DFT results

[r2SCAN molecular dynamics] HfO2, struck Hf lattice atom, baddeleyite structure, monoclinic, a < b < c, β = 99°, O coordination 7, 192 atoms at 0 K, recoil vector about 3° from [010], angle to nearest bond 38°, passing the O atom 1.6 Å ahead at a distance of 1.3 Å, individual MD run with 42.8 eV given to the struck atom: recoil atom kinetic energy after 9.58 fs = 37.18 eV, recoil atom kinetic energy after 12.96 fs = 33.69 eV, recoil atom kinetic energy after 18.29 fs = 29.56 eV, recoil atom kinetic energy after 28.03 fs = 26.01 eV, recoil atom kinetic energy after 40.68 fs = 22.38 eV, recoil atom kinetic energy after 62.06 fs = 7.44 eV
[r2SCAN on HSE06 geometries] 4H-SiC, Ga–O complex (Ga_{Si}–O_{i}), 4H polytype, charge 0, spin 1/2, on the quasi-cubic site of Si, about Cs symmetry, nucleus: Ga with 3 C at 1.94 to 1.96 Å and 1 O at 2.01 Å, part of the defect, 2.45 Å from the atom with the most spin (remark: rough, as it's sensitive to the k-mesh; the isotropic part lacks core polarization; in a test radical the isotropic part was over 25% off the all-electron value): ⁶⁹Ga isotropic hyperfine coupling = -34.1 MHz, b(⁶⁹Ga) (axial hf term, A∥ = a + 2b) = 4.87 MHz